{"formula": "m-HfO2 (001) slab in vacuum (P21/c, 6 cation layers)", "case": "26 Å² surface cell, 1 O swapped for NH on each of the top and bottom faces", "xc": "one-shot HSE06 on r²SCAN+rVV10 orbitals and geometries", "remark": "not checked against measurements; sensitive to the arrangement of H", "ionization energy shift with respect to the bare film (referenced to the bulk band edge, average of both faces) [eV]": -1.02}